Simulation summary

Ag₂OF₂ (C2/m)
functional: r²SCAN
average QTAIM atomic volume of Ag: 17.9 Å³
average QTAIM atomic volume of O: 13.4 Å³
average QTAIM atomic volume of F: 13.4 Å³

MgGeBr₄ (R3̄m)
functional: r2SCAN+rVV10
electron effective mass for density of states calculations: 0.55 m0
conduction-band effective DOS at 300 K: 1e+19 cm⁻³
energy separation between the two lowest conduction bands: 0.92 eV
hole mass: 1.9 m0
density of states effective mass of holes: 7.4 m0
effective DOS Nv (T = 300 K): 5.1e+20 cm⁻³

Y₃MgFe (C2/m)
functional: r²SCAN
G: 19.2 GPa
Young's modulus: 49.9 GPa
transverse contraction ratio: 0.30
ρ: 4.22 g/cc
K: 41.2 GPa
universal anisotropy index A^U: 0.57

NbSi (P213)
functional: r²SCAN
niobium 4d density of states at the Fermi energy per eV per niobium atom: 0.58
silicon 3p density of states at the Fermi energy per eV per silicon atom: 0.19

Y₂Ag₂USe₆ (P1̄)
functional: r2SCAN+rVV10
net spin moment: 0.18 Bohr magnetons per atom

ZrV₂Ga₄ (I4/mmm)
functional: r2SCAN with spin–orbit coupling
orbital moment of V for c-axis magnetisation: -0.024 μB
V orbital moment for magnetization along the a axis: -0.021 μB

Zr₆CuBi₂ (P6̄2m)
functional: r²SCAN
optical reflectivity R at 450 nm: 47 %
optical reflectivity R at 550 nm: 50 %
optical reflectivity R at 633 nm: 51 %
optical reflectivity R at 650 nm: 49 %

CaY₂Si₆ (P6/mmm)
functional: r²SCAN
number of 4d electrons per yttrium atom in filled states: 2.3
occupied Y 4d band centre relative to EF: -2.90 eV
number of 3p electrons per silicon atom in filled states: 3.0
occupied Si 3p band centre relative to EF: -4.32 eV